Relaxed structures from a DFT study of these cases:
- C on O's site with added H near the interface of amorphous Al2O3 on amorphous In3GaZn2O8
- C on O's site near the interface of amorphous Al2O3 on amorphous In3GaZn2O8

They can include metastable forms and reference structures, such as a clean host or a free molecule. Learned potentials proposed many of the starting structures, and made any amorphous part.

A periodic cell (Al52CGa10In30O157Zn20, charge +6), relaxed in r2SCAN:
270
Lattice="11 0 0 0 11 0 0 0 26.1985" pbc="T T T"
O 7.596 9.43 0.246
O 0.265 9.967 0.337
In 8.254 3.386 0.486
In 2.637 3.846 0.598
O 5.652 7.173 0.631
Zn 3.493 0.398 0.675
Zn 6.87 0.145 0.799
Ga 5.844 5.296 1.016
O 9.165 5.105 1.058
In 0.019 6.019 1.084
In 3.57 7.477 1.07
In 9.398 9.044 1.135
O 6.036 3.118 1.167
O 1.391 7.641 1.178
O 3.961 5.26 1.383
Zn 0.104 2.656 1.675
O 3.246 9.737 1.703
O 3.267 2.109 1.843
O 9.286 2.226 1.895
Zn 1.348 9.552 2.012
O 1.019 4.292 2.23
O 9.679 7.406 2.429
O 5.889 0.094 2.485
O 0.849 0.919 2.554
O 8.856 10.44 2.72
In 5.331 2.102 2.816
O 6.574 5.675 2.801
Zn 8.522 5.744 2.765
O 4.078 7.372 3.146
Zn 4.298 5.279 3.345
Ga 10.325 0.265 3.443
Ga 2.339 1.627 3.418
In 4.421 9.643 3.437
Zn 8.951 2.776 3.705
O 0.212 9.534 3.651
O 7.204 2.011 3.957
O 3.669 0.602 4.22
O 4.766 3.58 4.197
O 9.529 4.584 4.154
Ga 10.164 7.946 4.188
In 0.694 4.63 4.312
Zn 2.482 7.275 4.265
In 7.338 10.793 4.303
O 0.596 6.777 4.431
O 6.144 9.071 4.409
In 6.434 7.02 4.573
O 2.74 5.4 4.689
O 10.081 1.486 4.801
O 1.741 2.727 4.806
O 8.577 7.351 5.027
O 3.03 8.972 5.084
Zn 1.276 9.751 5.247
In 6.435 2.938 5.651
O 6.818 5.081 5.72
In 3.307 3.905 5.882
O 8.693 10.312 5.934
Zn 4.356 0.662 6.023
O 6.337 0.671 6.086
In 8.918 5.151 6.112
O 5.212 7.089 6.344
O 10.885 8.55 6.252
Zn 1.224 1.767 6.504
O 0.119 4.941 6.629
Zn 0.597 6.802 6.63
O 4.597 2.532 6.664
In 9.332 1.112 6.774
O 8.284 3.054 6.825
O 1.254 10.877 6.753
In 3.954 8.528 6.93
In 8.728 8.541 7.059
Zn 5.817 5.57 7.347
O 2.152 3.215 7.543
O 9.054 6.557 7.612
O 4.284 10.484 7.655
O 2.023 7.94 7.774
Ga 0.684 9.457 7.874
O 10.881 1.92 8.012
In 6.483 0.007 8.106
O 4.171 4.946 8.239
O 6.932 8.967 8.258
In 0.397 3.927 8.536
O 8.386 0.854 8.696
In 3.937 2.842 8.66
O 10.042 9.148 8.723
In 7.715 2.941 8.905
O 5.773 1.84 9.017
O 6.8 4.878 8.979
Zn 8.447 5.911 9.271
Zn 0.7 0.98 9.537
O 1.377 10.131 9.509
O 9.52 4.219 9.58
In 3.377 10.63 9.584
Zn 2.267 7.614 9.661
O 2.702 1.564 9.901
O 4.147 8.793 10.049
In 4.963 5.296 10.145
In 6.575 8.616 10.283
Ga 10.144 8.33 10.377
O 1.296 3.968 10.547
O 8.494 7.419 10.485
O 0.569 7.193 10.624
O 6.598 10.78 10.64
O 4.454 3.375 10.835
In 8.654 0.372 10.867
O 3.164 6.39 10.921
Zn 5.82 1.865 11.021
O 7.74 2.384 11.046
O 10.51 1.51 11.057
O 6.007 6.665 11.213
Ga 2.716 3.034 11.456
In 9.42 3.519 11.551
O 9.75 9.634 11.624
In 1.388 5.655 11.85
In 4.212 7.851 12.003
Zn 7.857 6.551 12.117
O 5.961 8.889 12.365
O 2.237 1.606 12.605
Ga 0.409 1.539 12.674
O 8.454 4.884 12.809
Zn 6.237 10.706 12.838
O 2.733 4.321 12.917
O 5.09 1.366 13.037
O 2.815 9.331 12.968
O 8.171 0.117 13.139
O 10.77 3.236 13.153
Ga 9.057 9.464 13.35
O 8.287 7.802 13.582
Zn 4.308 5.017 13.736
O 0.318 5.976 13.709
O 10.792 0.41 13.904
O 4.421 6.973 13.903
O 5.945 4.067 14.007
C 2.51 9.043 14.138
Ga 6.136 2.277 14.246
In 6.361 8.049 14.306
In 3.337 1.456 14.365
Al 7.791 4.383 14.371
Al 10.9 4.399 14.447
O 1.165 8.842 14.392
O 7.887 2.577 14.579
O 6.161 10.065 14.739
Al 0.658 7.139 14.996
In 9.004 0.904 15.056
O 3.277 8.962 15.133
O 9.664 9.714 15.169
Al 0.474 10.418 15.219
O 1.768 0.732 15.53
O 9.451 4.521 15.463
O 7.313 5.674 15.519
O 2.099 6.537 15.704
O 5.292 1.421 15.816
O 1.005 3.958 15.765
Al 3.778 7.249 15.786
O 4.163 5.394 15.923
O 3.157 2.951 16.087
O 5.593 7.432 16.142
O 10.365 7.176 16.154
Al 2.508 4.817 16.291
Al 6.136 10.82 16.262
O 10.389 2.009 16.418
Al 1.229 2.239 16.404
Al 8.832 6.226 16.379
Al 5.807 5.605 16.518
O 7.788 0.27 16.714
Al 9.766 8.802 16.836
O 8.186 7.95 16.853
O 0.343 9.751 16.851
Al 4.646 2.638 17.017
Al 9.571 3.467 17.147
O 5.798 3.927 17.278
O 5.542 9.635 17.402
Al 6.571 8.068 17.556
O 3.642 7.65 17.68
O 8.047 2.755 17.829
O 8.882 5.077 17.801
O 2.297 5.084 18.073
O 6.543 6.165 18.104
O 2.796 10.33 18.069
O 1.503 2.166 18.206
Al 7.894 1.077 18.293
Al 7.234 4.303 18.279
Al 4.103 9.235 18.316
Al 1.117 9.599 18.403
O 4.229 1.847 18.494
O 10.481 3.39 18.832
Al 2.583 6.751 18.773
Al 2.663 0.93 18.88
O 10.03 8.982 18.867
O 1.301 7.948 18.971
O 6.473 0.489 19.134
Al 1.094 4.287 19.15
O 9.392 0.729 19.165
Al 10.941 1.661 19.256
O 6.787 8.386 19.281
O 0.896 0.052 19.401
O 0.09 5.709 19.393
Al 9.425 5.02 19.805
Al 7.199 6.69 19.79
Al 10.661 7.416 19.793
Al 5.129 1.427 20.033
O 7.52 4.618 19.985
O 8.934 6.77 19.977
O 4.508 9.232 20.095
Al 9.464 10.186 20.088
O 3.399 6.585 20.339
Al 6.367 9.862 20.301
O 3.338 0.815 20.519
O 1.929 4.098 20.746
O 0.539 1.822 20.944
O 5.901 6.27 20.922
O 5.935 2.719 20.993
O 7.994 10.119 20.988
Al 4.808 7.656 21.227
Al 1.003 0.056 21.277
O 5.569 0.238 21.374
Al 6.127 4.52 21.394
O 2.107 9.651 21.41
O 9.848 4.549 21.474
Al 2.958 5.366 21.545
O 0.137 7.408 21.504
O 10.459 10.23 21.511
Al 3.802 10.334 21.509
O 6.171 8.708 21.912
Al 1.359 2.922 22.002
O 4.351 4.474 22.198
Al 6.55 1.559 22.345
Al 1.681 8.061 22.31
Al 0.061 5.692 22.386
O 3.616 8.092 22.517
O 1.831 6.162 22.637
Al 7.572 9.512 22.617
O 8.213 2.205 22.677
O 7.201 4.758 22.849
Al 8.859 4.031 22.908
O 2.732 2.336 23.008
O 0.995 0.355 23.081
O 0.547 3.88 23.193
Al 10.541 10.027 23.291
O 3.922 10.799 23.294
O 9.038 8.908 23.427
O 6.999 0.007 23.52
Al 4.129 3.294 23.512
O 9.798 5.839 23.637
O 5.587 2.286 23.695
Al 2.527 0.732 23.782
O 0.769 8.768 23.817
O 5.023 6.348 24.13
Al 6.588 5.693 24.242
Al 4.156 7.818 24.175
Al 8.624 1.511 24.28
Al 9.285 7.354 24.329
Al 5.38 10.747 24.327
O 9.932 0.305 24.538
O 9.341 3.301 24.595
O 7.593 7.082 24.786
O 5.387 9.034 24.774
Al 0.092 3.701 24.87
O 4.024 3.329 25.295
O 2.824 7.989 25.322
O 2.177 0.442 25.451
Al 0.404 0.542 25.62
Al 5.694 2.525 25.598
O 6.634 4.556 25.606
Al 1.042 8.363 25.588
O 7.494 1.686 25.672
O 5.153 0.698 25.834
O 1.04 4.866 25.799
O 10.308 7.639 25.773
Al 6.585 8.175 25.764
O 0.405 2.284 25.946

A periodic cell (Al52CGa10In30O157Zn20, charge +6), relaxed in HSE06:
270
Lattice="11 0 0 0 11 0 0 0 26.1985" pbc="T T T"
O 7.629 9.464 0.219
O 0.245 9.961 0.33
In 8.198 3.367 0.514
In 2.699 3.865 0.595
Zn 3.47 0.387 0.659
O 5.645 7.349 0.668
Zn 6.876 0.146 0.822
Ga 5.883 5.522 1.027
In 0.039 6.005 1.033
O 6.07 2.94 1.109
O 9.249 5.014 1.108
In 3.55 7.534 1.068
In 9.393 9.036 1.133
O 1.382 7.639 1.157
O 4.017 5.3 1.354
Zn 0.087 2.678 1.646
O 3.226 9.745 1.72
O 3.265 2.108 1.833
O 9.277 2.217 1.904
Zn 1.324 9.566 2.004
O 1.054 4.293 2.214
O 9.701 7.408 2.407
O 5.879 0.084 2.507
O 0.838 0.922 2.556
O 8.847 10.421 2.736
In 5.336 2.092 2.806
O 6.614 5.744 2.789
Zn 8.571 5.738 2.764
O 4.058 7.375 3.124
Zn 4.278 5.277 3.326
Ga 10.312 0.271 3.43
Ga 2.333 1.629 3.402
In 4.416 9.649 3.435
Zn 8.949 2.759 3.715
O 0.204 9.536 3.651
O 7.191 2.003 3.974
O 3.642 0.597 4.226
O 4.759 3.574 4.167
O 9.549 4.567 4.18
Zn 2.482 7.269 4.247
Ga 10.169 7.946 4.172
In 0.699 4.642 4.274
In 7.328 10.785 4.32
O 0.597 6.776 4.44
O 6.13 9.074 4.406
In 6.463 7.039 4.588
O 2.734 5.391 4.692
O 10.064 1.462 4.811
O 1.723 2.739 4.781
O 8.585 7.357 4.996
O 3.021 8.966 5.072
Zn 1.27 9.751 5.248
In 6.427 2.942 5.646
O 6.814 5.073 5.696
In 3.295 3.875 5.85
Zn 4.365 0.662 6.021
O 8.661 10.317 5.967
O 6.335 0.671 6.106
In 8.912 5.146 6.114
O 5.24 7.115 6.349
O 10.868 8.548 6.257
Zn 1.192 1.782 6.49
Zn 0.64 6.82 6.617
O 4.599 2.543 6.655
O 0.079 4.991 6.689
O 1.224 10.889 6.74
In 9.305 1.123 6.776
O 8.257 3.056 6.832
In 3.942 8.522 6.899
In 8.714 8.546 7.063
Zn 5.842 5.578 7.339
O 2.144 3.228 7.516
O 8.863 6.559 7.587
O 4.278 10.457 7.649
O 2.028 7.971 7.767
Ga 0.656 9.471 7.86
O 10.858 1.95 7.998
In 6.482 0.009 8.119
O 4.188 4.945 8.217
O 6.925 8.985 8.291
In 0.394 3.939 8.535
In 3.929 2.862 8.645
O 8.375 0.873 8.697
O 10.032 9.11 8.72
In 7.701 2.937 8.908
O 5.741 1.815 9.044
O 6.783 4.854 9.002
Zn 8.432 5.899 9.286
Zn 0.681 1.029 9.539
O 1.329 10.174 9.482
In 3.321 10.676 9.525
O 9.512 4.222 9.592
Zn 2.262 7.713 9.683
O 2.689 1.598 9.862
In 4.945 5.317 10.116
O 3.994 8.871 10.146
In 6.65 8.626 10.311
Ga 10.141 8.349 10.394
O 1.286 4.016 10.527
O 8.512 7.403 10.518
O 0.589 7.261 10.664
O 6.678 10.739 10.657
O 4.427 3.417 10.816
In 8.671 0.397 10.876
O 3.164 6.405 10.888
Zn 5.806 1.946 11.037
O 7.737 2.391 11.041
O 10.497 1.533 11.074
O 5.991 6.703 11.166
Ga 2.701 3.108 11.468
In 9.394 3.541 11.557
O 9.73 9.642 11.639
In 1.379 5.701 11.835
In 4.228 7.822 11.974
Zn 7.842 6.573 12.16
O 5.909 8.908 12.367
O 2.223 1.673 12.578
Ga 0.407 1.587 12.69
O 8.417 4.889 12.811
Zn 6.288 10.725 12.798
O 2.706 4.412 12.877
O 5.13 1.372 12.991
O 10.752 3.28 13.141
O 8.185 0.123 13.177
Ga 9.054 9.476 13.371
O 2.934 9.911 13.431
O 8.199 7.858 13.599
O 0.338 6.007 13.722
Zn 4.246 5.052 13.791
O 10.79 0.446 13.911
O 4.322 7.055 13.908
O 5.904 4.109 14.011
In 3.379 0.946 14.146
Ga 6.043 2.327 14.288
In 6.281 8.127 14.32
Al 7.774 4.379 14.378
O 1.267 8.838 14.423
C 2.561 9.209 14.411
Al 10.907 4.426 14.453
O 7.818 2.582 14.571
O 6.032 10.128 14.724
Al 0.699 7.132 15.032
In 8.996 0.961 15.053
O 9.691 9.719 15.169
Al 0.449 10.464 15.235
O 3.28 8.944 15.387
O 1.815 0.722 15.495
O 9.446 4.518 15.453
O 7.32 5.651 15.543
O 5.209 1.428 15.796
O 0.981 3.99 15.783
O 2.096 6.524 15.797
O 4.161 5.395 15.936
Al 3.769 7.219 15.873
O 10.365 7.169 16.141
O 5.601 7.412 16.137
O 3.092 3.025 16.241
Al 6.102 10.849 16.266
O 10.428 2.003 16.381
Al 1.329 2.258 16.374
Al 2.501 4.794 16.365
Al 8.836 6.211 16.384
Al 5.816 5.576 16.52
O 7.758 0.301 16.676
Al 9.786 8.783 16.829
O 0.366 9.728 16.841
O 8.199 7.944 16.855
Al 4.598 2.641 17.029
Al 9.626 3.462 17.141
O 5.804 3.898 17.279
O 5.559 9.626 17.396
Al 6.582 8.048 17.549
O 3.697 7.606 17.749
O 8.089 2.753 17.818
O 8.908 5.067 17.808
O 2.289 5.09 18.14
O 6.557 6.143 18.096
O 2.813 10.289 18.081
O 1.506 2.07 18.181
Al 7.91 1.076 18.272
Al 7.256 4.285 18.265
Al 4.133 9.214 18.331
Al 1.132 9.569 18.399
O 4.251 1.803 18.499
O 10.531 3.374 18.815
Al 2.597 6.741 18.821
Al 2.682 0.894 18.873
O 10.041 8.963 18.853
O 1.306 7.926 18.982
O 6.501 0.488 19.13
O 9.418 0.715 19.122
Al 10.982 1.636 19.218
Al 1.077 4.311 19.199
O 6.758 8.357 19.275
O 0.898 0.001 19.407
O 0.061 5.709 19.423
Al 9.402 5.033 19.818
Al 7.186 6.668 19.787
Al 10.652 7.415 19.804
Al 5.149 1.414 20.031
O 7.517 4.609 19.98
O 8.916 6.777 19.99
O 4.515 9.223 20.106
Al 9.491 10.187 20.062
Al 6.378 9.847 20.292
O 3.404 6.573 20.381
O 3.34 0.798 20.518
O 1.921 4.106 20.781
O 0.569 1.806 20.914
O 5.904 6.25 20.938
O 5.935 2.71 21.011
O 8.014 10.095 20.953
Al 4.818 7.646 21.232
Al 1.019 0.037 21.26
O 5.582 0.225 21.359
Al 6.128 4.509 21.423
O 2.12 9.629 21.422
O 9.83 4.55 21.48
O 0.142 7.397 21.51
O 10.468 10.223 21.495
Al 3.806 10.328 21.493
Al 2.959 5.36 21.587
O 6.189 8.697 21.893
Al 1.353 2.9 22.005
O 4.356 4.465 22.236
Al 6.569 1.54 22.341
Al 1.687 8.046 22.317
Al 0.056 5.682 22.382
O 3.627 8.052 22.53
Al 7.592 9.504 22.584
O 8.216 2.213 22.678
O 1.818 6.154 22.662
Al 8.861 4.044 22.928
O 7.184 4.745 22.903
O 2.727 2.331 23.022
O 0.995 0.354 23.056
O 0.525 3.856 23.188
Al 10.55 10.028 23.269
O 3.917 10.791 23.267
O 9.053 8.909 23.402
Al 4.143 3.258 23.521
O 7.007 10.988 23.477
O 9.789 5.838 23.63
O 5.578 2.217 23.701
Al 2.522 0.713 23.764
O 0.769 8.772 23.814
O 5.027 6.338 24.225
Al 4.162 7.808 24.186
Al 8.652 1.532 24.271
Al 6.604 5.71 24.295
Al 9.295 7.365 24.307
Al 5.388 10.738 24.267
O 9.942 0.304 24.51
O 9.34 3.307 24.602
O 5.398 9.036 24.714
O 7.599 7.13 24.768
Al 0.098 3.674 24.87
O 4.059 3.283 25.302
O 2.825 8.011 25.323
O 2.163 0.419 25.428
Al 0.395 0.528 25.601
O 7.502 1.663 25.63
Al 5.667 2.375 25.608
Al 1.036 8.371 25.579
Al 6.598 8.24 25.725
O 5.145 0.608 25.817
O 6.719 4.72 25.761
O 1.077 4.82 25.791
O 10.313 7.628 25.758
O 0.386 2.257 25.937

A periodic cell (Al52CGa10In30O157Zn20, charge +6), relaxed in HSE06:
270
Lattice="11 0 0 0 11 0 0 0 26.1985" pbc="T T T"
O 7.626 9.473 0.211
O 0.241 9.965 0.322
In 8.187 3.368 0.519
In 2.699 3.87 0.596
Zn 3.468 0.389 0.658
O 5.641 7.366 0.671
Zn 6.868 0.154 0.814
Ga 5.883 5.544 1.033
In 0.035 6.008 1.033
O 6.066 2.926 1.098
O 9.249 5.01 1.114
In 3.541 7.538 1.06
O 1.375 7.643 1.148
In 9.387 9.037 1.129
O 4.018 5.306 1.351
Zn 0.082 2.68 1.639
O 3.224 9.746 1.716
O 3.262 2.109 1.828
O 9.275 2.213 1.899
Zn 1.321 9.569 1.998
O 1.053 4.292 2.213
O 9.699 7.409 2.404
O 5.876 0.082 2.502
O 0.833 0.919 2.546
O 8.851 10.413 2.741
In 5.335 2.091 2.802
Zn 8.571 5.735 2.77
O 6.612 5.752 2.796
O 4.039 7.378 3.117
Zn 4.279 5.286 3.325
Ga 10.317 0.263 3.432
Ga 2.327 1.623 3.394
In 4.415 9.638 3.434
Zn 8.956 2.752 3.715
O 0.211 9.531 3.655
O 7.194 2.008 3.962
O 3.627 0.585 4.218
O 4.76 3.576 4.156
O 9.547 4.562 4.181
Ga 10.17 7.942 4.17
In 0.696 4.637 4.276
Zn 2.476 7.268 4.257
In 7.329 10.782 4.312
O 0.593 6.769 4.44
O 6.137 9.064 4.39
In 6.479 7.037 4.609
O 2.734 5.388 4.692
O 10.064 1.45 4.814
O 1.718 2.727 4.779
O 8.594 7.353 5.002
O 3.031 8.955 5.087
Zn 1.279 9.74 5.253
In 6.432 2.938 5.64
O 6.818 5.068 5.712
In 3.29 3.86 5.833
Zn 4.346 0.657 6.012
O 8.645 10.317 5.989
O 6.318 0.669 6.064
In 8.918 5.135 6.122
O 10.883 8.544 6.264
O 5.264 7.121 6.373
Zn 1.209 1.766 6.5
O 4.599 2.542 6.639
Zn 0.621 6.804 6.627
O 0.09 4.965 6.684
In 9.324 1.113 6.79
O 8.268 3.041 6.829
O 1.246 10.874 6.751
In 3.948 8.514 6.921
In 8.74 8.549 7.088
Zn 5.834 5.569 7.357
O 2.156 3.215 7.519
O 8.917 6.557 7.59
O 4.289 10.461 7.639
O 2.04 7.944 7.781
Ga 0.692 9.452 7.874
O 10.878 1.923 8.012
In 6.492 0.018 8.065
O 4.192 4.942 8.258
O 6.96 9.016 8.318
In 0.404 3.919 8.541
In 3.945 2.855 8.639
O 8.376 0.86 8.708
O 10.067 9.11 8.732
In 7.712 2.938 8.908
O 5.769 1.827 8.984
O 6.799 4.856 9.002
Zn 8.441 5.907 9.286
Zn 0.701 0.982 9.55
O 1.389 10.138 9.496
O 9.529 4.219 9.595
In 3.379 10.637 9.551
Zn 2.262 7.659 9.691
O 2.723 1.566 9.877
O 4.138 8.825 10.076
In 4.964 5.294 10.154
In 6.564 8.649 10.313
Ga 10.136 8.327 10.4
O 1.321 3.982 10.528
O 8.491 7.416 10.502
O 0.574 7.21 10.657
O 6.589 10.819 10.713
O 4.465 3.367 10.822
In 8.64 0.39 10.889
O 3.17 6.404 10.927
Zn 5.824 1.853 10.995
O 7.742 2.396 11.039
O 10.501 1.507 11.064
O 5.996 6.683 11.194
Ga 2.726 3.038 11.442
In 9.397 3.534 11.56
O 9.713 9.64 11.628
In 1.403 5.656 11.842
In 4.215 7.847 12.01
Zn 7.841 6.562 12.135
O 5.944 8.896 12.38
O 2.222 1.629 12.6
Ga 0.397 1.551 12.678
O 8.437 4.886 12.824
O 2.75 4.329 12.891
Zn 6.226 10.72 12.862
O 2.796 9.283 12.974
O 5.068 1.382 13.103
O 10.755 3.25 13.141
O 8.169 0.123 13.168
Ga 9.037 9.467 13.359
O 8.249 7.819 13.595
Zn 4.314 5.015 13.746
O 0.333 5.967 13.707
O 10.791 0.427 13.919
O 4.436 6.967 13.909
O 5.947 4.066 14.05
C 2.498 9.014 14.145
Ga 6.131 2.281 14.303
In 6.336 8.075 14.321
In 3.316 1.482 14.357
Al 7.791 4.378 14.389
Al 10.902 4.397 14.447
O 1.167 8.832 14.408
O 7.891 2.576 14.591
O 6.156 10.075 14.763
Al 0.661 7.123 15.001
In 9.005 0.908 15.064
O 3.272 8.935 15.129
O 9.673 9.71 15.164
Al 0.471 10.418 15.217
O 1.771 0.732 15.518
O 9.468 4.522 15.481
O 7.327 5.652 15.555
O 1.022 3.936 15.744
O 2.101 6.519 15.704
Al 3.781 7.231 15.789
O 5.322 1.424 15.864
O 4.163 5.387 15.942
O 3.175 2.944 16.079
O 5.6 7.417 16.149
O 10.365 7.17 16.151
Al 2.508 4.804 16.297
Al 6.149 10.824 16.289
O 10.385 2.01 16.419
Al 1.219 2.225 16.401
Al 8.836 6.219 16.399
Al 5.81 5.592 16.528
O 7.805 0.269 16.721
Al 9.773 8.796 16.823
O 0.342 9.748 16.847
O 8.197 7.943 16.868
Al 4.649 2.634 17.034
Al 9.58 3.468 17.157
O 5.795 3.925 17.306
O 5.552 9.623 17.41
Al 6.577 8.052 17.56
O 3.641 7.639 17.677
O 8.055 2.763 17.841
O 8.892 5.074 17.823
O 2.278 5.079 18.076
O 6.55 6.157 18.112
O 2.797 10.314 18.067
O 1.507 2.128 18.185
Al 7.904 1.084 18.293
Al 7.239 4.306 18.291
Al 4.105 9.222 18.307
Al 1.115 9.585 18.399
O 4.221 1.847 18.506
O 10.509 3.386 18.822
Al 2.584 6.744 18.77
Al 2.665 0.914 18.872
O 10.043 8.979 18.864
O 1.301 7.937 18.969
O 6.475 0.503 19.123
O 9.406 0.734 19.154
Al 10.961 1.656 19.241
Al 1.084 4.304 19.169
O 6.765 8.367 19.284
O 0.899 0.036 19.397
O 0.077 5.713 19.411
Al 9.413 5.037 19.815
Al 7.192 6.68 19.8
Al 10.657 7.422 19.797
Al 5.131 1.432 20.032
O 7.516 4.625 20
O 8.926 6.781 19.985
O 4.5 9.227 20.086
Al 9.477 10.193 20.07
O 3.405 6.571 20.329
Al 6.364 9.859 20.285
O 3.327 0.809 20.514
O 1.931 4.104 20.752
O 0.562 1.82 20.925
O 5.901 6.263 20.943
O 5.929 2.72 21.009
O 7.999 10.112 20.953
Al 4.808 7.657 21.209
Al 1.016 0.05 21.26
O 5.566 0.235 21.352
Al 6.124 4.52 21.427
O 2.114 9.636 21.41
O 9.834 4.555 21.477
O 0.135 7.408 21.504
O 10.465 10.235 21.493
Al 3.799 10.336 21.483
Al 2.96 5.37 21.552
O 6.171 8.712 21.884
Al 1.36 2.92 21.998
O 4.348 4.478 22.224
Al 6.562 1.547 22.34
Al 1.68 8.053 22.306
Al 0.054 5.692 22.376
O 3.619 8.042 22.513
O 1.819 6.158 22.631
Al 7.577 9.512 22.581
O 8.21 2.221 22.673
Al 8.857 4.055 22.923
O 7.179 4.753 22.908
O 2.727 2.339 23.015
O 0.995 0.355 23.056
O 0.536 3.875 23.184
Al 10.543 10.034 23.265
O 3.907 10.791 23.259
O 9.042 8.918 23.394
Al 4.137 3.276 23.517
O 6.989 10.992 23.468
O 9.784 5.849 23.622
O 5.572 2.234 23.695
Al 2.521 0.723 23.762
O 0.76 8.773 23.806
O 5.018 6.332 24.232
Al 4.153 7.802 24.174
Al 8.659 1.549 24.267
Al 6.6 5.714 24.302
Al 9.288 7.374 24.301
Al 5.376 10.732 24.259
O 9.939 0.312 24.504
O 9.344 3.317 24.591
O 5.389 9.031 24.703
O 7.592 7.14 24.764
Al 0.101 3.683 24.864
O 4.054 3.289 25.298
O 2.817 8.011 25.311
O 2.162 0.426 25.426
Al 0.394 0.533 25.596
O 7.501 1.671 25.618
Al 5.66 2.373 25.598
Al 1.028 8.373 25.572
Al 6.592 8.249 25.722
O 5.139 0.607 25.805
O 6.723 4.736 25.775
O 1.076 4.828 25.791
O 10.303 7.633 25.753
O 0.384 2.263 25.929
